Calculations on monoclinic ordered NiGe0.25Si0.75 (Pm) (under biaxial strain of -1.6% in the (001) plane) with PBE yield an electronic density of states near the Fermi level (within about 0.2 eV) of 0.316 states/eV per atom, an energy relative to the unstrained structure of 5.436 meV/atom and a mean in-plane stress (negative in compression) of -4.343 GPa.
Calculations on trigonal Si3Ge2Sn (P3m1) with PBE yield an electronic density of states near the Fermi level (within about 0.2 eV) of 0.067 states/eV per atom.
With r²SCAN, we obtain for orthorhombic GeMoCSn (Pmm2) an electronic density of states near the Fermi level (within about 0.2 eV) of 0.451 states/eV per atom and a Fermi-surface average of vF of 4.884 10⁵ m/s.
With r²SCAN, we obtain for Cu3Zn2Al5 (Cm) an electronic density of states near the Fermi level (within about 0.2 eV) of 0.234 states/eV per atom.
With r²SCAN, we obtain for tetragonal PtPd3Si4 (P4mm) an electronic density of states near the Fermi level (within about 0.2 eV) of 0.219 states/eV per atom.
Calculations on trigonal TaSi4C3Ge2 (P3m1) (at 1 GPa) with GFN1-xTB (tight binding) yield an electronic density of states near the Fermi level (within about 0.2 eV) of 0.411 states/eV per atom.
Calculations on tetragonal LaNi2P2 (I4/mmm) (under uniaxial strain of +2% in the [110] direction) with PBE yield an electronic density of states near the Fermi level (within about 0.2 eV) of 0.391 states/eV per atom, an energy relative to the unstrained structure of 2.841 meV/atom and a σ (uniaxial, tension positive) of 2.936 GPa.
Calculations on rhombohedral K4ZnCSe (R3m) (under biaxial strain of -1% in the (0001) plane) with PBE (remark: doubtful) yield an electronic density of states near the Fermi level (within about 0.2 eV) of 0.078 states/eV per atom.
With WC, we obtain for trigonal In2CO (P3m1) an electronic density of states near the Fermi level (within about 0.2 eV) of 0.191 states/eV per atom and a Fermi-surface average of vF of 4.269 10⁵ m/s.
Calculations on Au (Fm-3m) with PBE yield an electronic density of states near the Fermi level (within about 0.2 eV) of 0.293 states/eV per atom, a Fermi-surface average of vF of 13.28 10⁵ m/s, a Hill-averaged shear modulus GH of 19.65 GPa, a Young's modulus E in the Hill approximation of 56.31 GPa, a single-crystal elastic constant C11 of 154.7 GPa and a single-crystal elastic constant C12 of 132.0 GPa. In the lab, it shows a shear modulus of 28.5 GPa (polycrystal, hard drawn), a Young's modulus of 78 GPa (isotropic), a C11 of 186 GPa (single crystal, 298 K, adiabatic) and a C12 of 157 GPa (fcc).
With r²SCAN+rVV10+SOC, we obtain for TaWMoP3 (Amm2) (+1.2% uniaxial strain along [100]) an electronic density of states near the Fermi level (within about 0.2 eV) of 0.405 states/eV per atom.
With r²SCAN+rVV10, we obtain for monoclinic PtIr2NiSi4 (Pm) an electronic density of states near the Fermi level (within about 0.2 eV) of 0.153 states/eV per atom.